DFT results

crystal, symmetry, system, theory, remark, result
β-silicon nitride, -, "pair made of an Al-on-Si substitution and interstitial H, net spin moment: 1 μB for charge -1, 0 μB for charge -2", DD-r2SCAN + one-dimensional multiphonon theory with HSE06 coupling, "one charge is never the lowest (negative U); it has rearranged away from the named sites; the pair isn't bound at some charges; one vibration describes it poorly; depends on where the coupling is taken; such values missed their lab check badly, and real capture can be far faster", "direct multiphonon electron capture cross-section at room temperature, charge state -1 1.3e-22 cm²"
zinc-blende gallium arsenide, -, "Ir-on-Ga substitution, net spin moment: 0 μB for charge +2, 1 μB for charge +1", HISS + one-dimensional multiphonon theory with HSE06 coupling, "such values missed their lab check badly, and real capture can be far faster", "direct non-radiative multiphonon capture cross-section for holes at room temperature, defect initially in charge state +1 2e-15 cm²"
diamond cubic Si, Fd-3m, "N on Si's site next to interstitial O, net spin 0 μB at charge +1 and 1 μB at charge 0", r2SCAN + one-dimensional multiphonon theory with HSE06 coupling, "the carrier changes its orbital on the way; such values missed their lab check badly, and real capture can be far faster", "direct non-radiative multiphonon capture cross-section for holes at room temperature, defect initially in charge state 0 4.6e-17 cm²"
bixbyite In2O3, Ia-3, "F on O's site next to a vacancy of In, on the In site with 6 O neighbours at a mean 2.19 Å, net spin 1 μB at charge +1 and 0 μB at charge 0", r2SCAN + one-dimensional multiphonon theory with HSE06 coupling, "one charge is never the lowest (negative U); a lower electronic state was found; other routes probably dominate; such values missed their lab check badly, and real capture can be far faster", "direct multiphonon electron capture cross-section at room temperature, charge state +1 2.5e-18 cm²"
4H-silicon carbide, -, "pair made of a C-on-Si antisite defect and a F-on-C substitution, h site of Si, k site of C, net magnetization 0 μB in the +3 charge state and 1 μB in the +2 charge state, +3 charge state in a metastable structure", HISS + one-dimensional multiphonon theory with HSE06 coupling, "the repulsion is overstated; such values missed their lab check badly, and real capture can be far faster", "direct non-radiative multiphonon capture cross-section for holes at room temperature, defect initially in charge state +2 2.9e-22 cm²"
wurtzite AlN, P63mc, "Al on N's site, net spin 2 μB at charge +2 and 3 μB at charge +1", r2SCAN + one-dimensional multiphonon theory with HSE06 coupling, "other routes probably dominate; such values missed their lab check badly, and real capture can be far faster", "direct multiphonon electron capture cross-section at room temperature, charge state +2 1.2e-19 cm²"
monoclinic hafnium oxide, -, "interstitial W, net spin moment: 0 μB for charge 0, 1 μB for charge -1", HSE06 + one-dimensional multiphonon theory, "the spin is unsure; a lower electronic state was found; the carrier changes its orbital on the way; from an extrapolated curve; such values missed their lab check badly, and real capture can be far faster", "direct multiphonon electron capture cross-section at room temperature, charge state 0 1.3e-17 cm²; direct multiphonon electron capture cross-section at 150 K, charge state 0 1.5e-19 cm²; direct multiphonon electron capture cross-section at 450 K, charge state 0 7e-17 cm²; direct multiphonon electron capture coefficient at room temperature for the defect in charge state 0 1.2e-10 cm³/s; activation energy of the electron capture cross-section near 300 K, charge state 0 0.13 eV"
alpha-Al2O3, R-3c, "Be on Al's site, net spin 1 μB at charge 0 and 0 μB at charge -1", DD-r2SCAN + one-dimensional multiphonon theory with HSE06 coupling, "from an extrapolated curve; near or past the s-wave limit, so it only shows fast capture; such values missed their lab check badly, and real capture can be far faster", "direct non-radiative multiphonon capture cross-section for holes at room temperature, defect initially in charge state -1 2.9e-14 cm²"
rutile GeO2, P42/mnm, "Ta on Ge's site, net spin 0 μB at charge +1 and 1 μB at charge 0", DD-r2SCAN + one-dimensional multiphonon theory with HSE06 coupling, "other routes probably dominate; such values missed their lab check badly, and real capture can be far faster", "direct multiphonon electron capture cross-section at room temperature, charge state +1 4.3e-14 cm²"
InGaZnO4, P2/m, "W on In's site next to interstitial F, with its cations ordered, on the In site with 6 O neighbours at a mean 2.19 Å, net spin 0 μB at charge +2 and 1 μB at charge +1, in a metastable form at charge +1", r2SCAN + one-dimensional multiphonon theory with HSE06 coupling, "such values missed their lab check badly, and real capture can be far faster", "direct multiphonon electron capture cross-section at room temperature, charge state +2 1.8e-15 cm²; direct non-radiative multiphonon capture cross-section for holes at room temperature, defect initially in charge state +1 7.5e-21 cm²"
wurtzite GaN, P63mc, "Ca on Ga's site next to P on N's site, net spin 1 μB at charge 0 and 0 μB at charge -1", DD-r2SCAN + one-dimensional multiphonon theory with HSE06 coupling, "the pair isn't bound at some charges; from an extrapolated curve; other routes probably dominate; such values missed their lab check badly, and real capture can be far faster", "direct non-radiative multiphonon capture cross-section for holes at room temperature, defect initially in charge state -1 7e-19 cm²"
quartz (silica), P3_221, "pair made of a S-on-O substitution and interstitial H, N↑ − N↓ equivalent to 0 μB at q = +1 and 1 μB at q = 0, higher-lying local minimum at q = 0", HISS + one-dimensional multiphonon theory with HSE06 coupling, "a lower electronic state was found; one charge is never the lowest (negative U); one vibration describes it poorly; from an extrapolated curve; such values missed their lab check badly, and real capture can be far faster", "direct multiphonon electron capture cross-section at room temperature, charge state +1 8e-14 cm²"